Simulation summary

rev-vdW-DF2//r2SCAN+rVV10 gives the reaction HBr(g) → HBr(surface, split or whole) on initially bare Si(111), with adatoms and rest atoms (2×2), after adsorbing 2.0 HBr per nm² (1.53 nm² cell) (remark: r2SCAN+rVV10 missed its lab check on metals; a rebuilt layer, which a real surface needn't reach) a mean ΔE_rxn from zero up to this coverage of -2.70 eV and a mean energy of reaction for raising the coverage from 0.7 per nm² to this value of -2.64 eV.